Simulation summary

Q: What does r²SCAN+rVV10//rev-vdW-DF2 give for CH3N* → CH2N* + H* on Ru(10-15) (remark: not checked against measurements)?
A: The ΔE_r (each adsorbed species calculated separately) is -0.40 eV.

Task: estimate the optB88-vdW//rev-vdW-DF2 result for the surface reaction BH3_ads → BH2_ads + H_ads on Mo(110) with 23.2 × 10¹⁴ cm⁻² of preadsorbed B (lateral cell area: 1.12 nm²) (remark: not checked against measurements; an adsorbed state may be short-lived).
Answer: ΔE_r (each adsorbed species calculated separately) -0.36 eV